First-principles data

Task: estimate the r2SCAN-D4//ωB97X-D3(BJ) result for gaseous SbMe3 (name: trimethylantimony) (remark: not checked against measurements).
Answer: vertical ionization energy 8.27 eV and adiabatic ionization energy 7.80 eV

Q: What does PBE0-D3(BJ) on r2SCAN+rVV10 geometries give for the reaction Si-O + H2O → Si-OH + H-O of one molecule with one Si-O bond in a-ZrSiO4 (at one 1.62 Å bond picked for a low product, with the attacked Si bonded to 4 O, and the leaving O to 1 Si and 2 Zr at angles of 90° and 171° to the bond) (remark: a learned potential made the glass; the attacked bond doesn't fully break; a higher saddle may lie on the way)?
A: The theoretical gap of the cell at Γ (at the transition state) is 6.24 eV.

Task: estimate the LAK ΔSCF on r2SCAN geometries result for a Ga atom (with a share of the trapped electrons; neighbours O at 1.90, 1.91 and 1.99 Å; nearest metal In at 2.60 Å; 4.14 Å from the defect) at interstitial H (charge -1; as a hydroxyl; nearest metals In at 2.4 Å, In at 2.5 Å, In at 2.6 Å, Ga at 2.8 Å and In at 3.1 Å) in amorphous In-Ga oxide (In:Ga = 2:1) (remark: not checked against measurements; a learned potential made the glass; the structure isn't a minimum in HSE06; it may ionize in a larger cell; metals trap two of the electrons, and in HSE06 such forms are almost never as stable as charge +1; without the cell's charged background, about 0.2 eV higher per unit of positive charge).
Answer: core-level Ga 2p binding-energy shift (relative to its element's mean in the defect-free film) -0.81 eV

Task: estimate the rev-vdW-DF2 result for the reaction CH2CCH* + O* → CHCCH* + OH* on Mo(110).
Answer: C-H distance in the transition state (breaking bond) 1.52 Å, H-O distance in the transition state (forming bond) 1.24 Å, magnitude of the transition state's imaginary frequency (rigid slab) 1462 cm-1, net Bader charge on the adsorbate in the transition state -2.43 e and zero-point correction to the forward barrier -0.18 eV

Task: estimate the r2SCAN+rVV10 result for the etch step (*N)2SiF2 + HF(g) + H2O(g) → (*N)SiF3 + *NH + H2O(g) (HF breaking the Si-N back bond, with H2O as the proton's relay; once the site has reacted with 1 HF) on amorphous Si3N4 with 4.3 NH2 and 4.3 NH per nm² (at the Si that starts bonded to F at 1.59, F at 1.61, N at 1.73 and N at 1.75 Å, whose 1.73 Å bond breaks, 1.16 nm² cell) (remark: its edge-sharing tetrahedra may be unusually reactive; one patch of a glass that a learned potential made; one site of one small amorphous model; the surface is metastable, as it has a lower form).
Answer: zero-point correction to the reaction energy (from the separated reactants to the separated products) 0.13 eV

Task: estimate the r2SCAN+rVV10 result for non-polar orthorhombic (Pbcn) HfO2 with Zr on 25% of the cation sites, with the dopants filling adjacent cation planes in turn, normal to the polar phase's a axis (stress-free, Hf24Zr8O64 cell).
Answer: shortest edge of the pseudocubic cell 4.923 Å, middle edge of the pseudocubic cell 5.207 Å and longest edge of the pseudocubic cell 5.709 Å

Q: What does rev-vdW-DF2//r2SCAN+rVV10 give for an inhibitor layer of butylphosphonic acid (bound by BuPO3H2 + OH* → PC4H10O3* + H2O) on amorphous TiO2 with 4.1 OH per nm² (1.46 nm² cell) (remark: r2SCAN+rVV10 missed its lab check on layers' densities and losses; one patch of a glass that a learned potential made)?
A: The reaction energy per added molecule (from 0 to 0.7 per nm²) is -1.34 eV, the reaction energy per added molecule (from 0.7 to 1.4 per nm²) is -1.15 eV, the reaction energy per added molecule (from 1.4 to 2 per nm²) is -0.98 eV, the reaction energy per added molecule (from 2 to 2.7 per nm²) is -1.40 eV, the reaction energy per added molecule (from 2.7 to 3.4 per nm²) is -0.88 eV and the reaction energy per added molecule (from 3.4 to 4.1 per nm²) is 0.14 eV.

Q: What does r2SCAN+rVV10 give for a surface O atom (bonded to H and 2 Al; donating an H bond to O; 2.5 Å below the adsorbate-free surface's top heavy atom) beside reacted SiHCl3 (split into Cl2H2OSi (with OH from the slab, with no bond to the surface) and Cl (on Al)) on a-Al2O3 with OH coverage of 7.2 nm⁻² (coverage 0.90 per nm²) (remark: one small patch, and a learned potential made the glass; the surface is metastable, as it has a lower form; other products may be lower)?
A: The bond length O-H is 1.01 Å, the shortest bond length O-Al is 1.77 Å, the longest bond length O-Al is 1.79 Å and the hydrogen-bond length from H to its acceptor (donated to O) is 1.66 Å.